Bi2AuZr6 (P-62m) | DFT-PBEsol | ΔH_f -0.44 eV/atom